r²SCAN+rVV10 predicts that triclinic C12Fe4GeO12S4 in P-1, No. 2 has an elastic shear modulus of 5 GPa and a modulus of elasticity of 14 GPa.
r²SCAN gives tetragonal MnO4Sr2 in I4/mmm, No. 139 an elongation of the equilibrium crystal habit of 1, a flatness of the equilibrium crystal habit of 1.58, a Wulff area ratio A_{hkl}/A_total for the dominant form of 45 %, an area-averaged γ of the equilibrium crystal shape (ECS) of 0.946 J m-2, a 5 nm particle formation energy of -2.667 eV/atom and a sphericity of the Wulff shape of 0.85.
r²SCAN predicts that monoclinic ordered Mg1.5Cd0.5Au3 in P2_1/m, No. 11 has a net spin moment of 0.0 Bohr magnetons per atom.
r²SCAN gives the (101) surface of tetragonal BeCu2SiTe4 in I-4, No. 82 a specific surface energy of 0.4 J m-2.
r²SCAN+rVV10 predicts that the (310) surface of orthorhombic CaCdSb2 in Pnma, No. 62 has a specific surface energy of 0.6 J m-2.
r²SCAN+rVV10 gives the (331) surface of CaF2-type cobalt disilicide (nonmagnetic calculation) a work function of 5.0 eV. As measured, CoSi2 (Fm-3m) has a work function of 4.55 eV (polycrystal).
r²SCAN predicts that a neutral nitrogen monovacancy in tetragonal EuNNi in P4_2/mmc, No. 131 has a change in net spin moment caused by a single vacancy of 0.83 Bohr magnetons.
r²SCAN predicts that tetragonal GaO4V2 in I4_1/amd, No. 141 has an E_form of -2.4 eV/atom.